Calculated properties

CdI2, 2D sheet; DFT (PBE); electron affinity 3.9 eV
hexagonal K3Sb, under biaxial strain of +2% in the (0001) plane, other dimensions fixed; HSE06@PBE; calculated smallest direct gap 0.904 eV [measured: K3Sb (hexagonal, P63/mmc): band gap 1.1 eV (n-type photocathode)]
PtIn4 (Im-3m, #229); DFT (PBEsol); density 8.778 g/cm³; mean distance to the nearest neighbour 2.719 Å; lattice constant a 6.279 Å; mean distance from the In site to its 2 nearest neighbours 2.719 Å
CuCo2Ni (Pmm2, #25); DFT (PBEsol); density of states within about 0.2 eV of the Fermi level 1.099 states/eV per atom; mean Fermi velocity 2.528 10⁵ m/s; spin polarisation near the Fermi level -68.97 %; largest spin moment on one atom 1.776 μB
ZrSi3C2Ge2 (P3m1, #156); DFT-LDA (remark: doubtful: it includes the strain energy of another functional's geometry); formation energy 0.1 eV/atom
ZrTaCN (P3m1, #156), (0001) in-plane biaxial strain of -1%; DFT (PBE); lattice constant a 3.110 Å; lattice constant c 5.502 Å; density 10.74 g/cm³; mean distance to the nearest neighbour 2.233 Å; shortest distance from Zr to its first shell of neighbours 2.277 Å; longest distance from Zr to its first shell of neighbours 2.322 Å
TiSiO4 (Cmmm, #65); DFT-LDA (remark: without LO-TO splitting); highest zone-center phonon 871 cm-1
Ge2SbScTe5 (P3m1, #156), lattice parameters set to Ge2SbAlTe5 values; HSEsol; calculated smallest direct gap 0.609 eV
Sr2TiRuO6 (P4/mmm, #123), external pressure of 6 GPa; optB88-vdW; density of states within about 0.2 eV of the Fermi level 0.350 states/eV per atom
Rb3Cl2I (P-6m2, #187); HSE06@PBE; calculated band gap 4.5 eV
CsRbPdBr5Cl (Imm2, #44); DFT-LDA; calculated band gap 0.5 eV
SnC (P63mc, #186); DFT (PBE); volume 17 Å³/atom